Simulation summary

r²SCAN+SOC run on Pd5In2Ge (100) (Pbam), 14.0 Å film finished: work function Φ = 4.39 eV
r2SCAN run on Pt2Cu3 (C2/m), C_i (q = 0) defect, 30-atom cell finished: DOS within ~0.4 eV of EF = 0.504 states/eV per atom
MS1 run on MgSc4In3 (Pmma) finished: DOS within ~0.4 eV of EF = 0.751 states/eV per atom
PET-OMAD-S (machine-learned potential) run on NbWMo2 (Immm) finished: bulk modulus B0 = 241 GPa
PBEsol run on rhombohedral lanthanum aluminium oxide, Ca_La defect, 1 in 8 finished: energy of substitution = 3.49 eV
r2SCAN run on Ca2PtLi (Cm) finished: V/N = 27.6 A^3/atom
PBEsol run on SrScCuSSe2 (110) (Cmcm), 7.5 Å film finished: valence band maximum below the vacuum level = 4.78 eV
HSEsol run on Nb6WAl (Pm-3), Nb_W (q = 0) defect, 32-atom cell finished: DOS within ~0.4 eV of EF = 0.667 states/eV per atom
r2SCAN run on BaPd3Ga2 (P6/mmm), V_Ba (q = 0) defect, 36-atom cell finished: average displacement of first-nearest-neighbor atoms away from the defect site = -0.029 angstrom, max. displacement of host atoms = 0.532 angstrom
r²SCAN+D3(BJ)-ATM run on ordered In0.5Ga0.5As (I-42m), Ge_In defect (site 1 of 2), 1 in 8 (remark: doubtful: it includes the strain energy of another functional's geometry) finished: energy of substitution = 1.32 eV
HSE06 run on Rb2SrSn2Se4 (100) (C2/m), 7.9 Å film finished: calculated band-gap energy = 2.09 eV
PBEsol run on La6AuAg (C2/m), Li_Ag defect, 1 in 4 finished: DOS within ~0.4 eV of EF = 1.213 states/eV per atom
r2SCAN run on Pd5AuIn2 (I4/mmm), neutral Au vacancy, 32-atom cell finished: DOS within ~0.4 eV of EF = 0.500 states/eV per atom
HSE06 run on CaGe4O9 (C2) finished: formation enthalpy = -2.00 eV per atom
r2SCAN run on Sr2Cu3Se2O2 (I4/mmm), Cu_i (q = 0) defect, 36-atom cell finished: max. displacement of host atoms = 0.785 angstrom
r2SCAN run on YLu2Au5 (Amm2) finished: DOS within ~0.4 eV of EF = 0.511 states/eV per atom, shear modulus (VRH average) = 37.07 GPa, Hill Young's modulus EH = 99.63 GPa, highest Γ-point phonon frequency of the simulation cell = 162.7 cm-1, Voigt-Reuss-Hill Poisson ratio ν_VRH = 0.344, isotropic aggregate VP = 3.355 km/s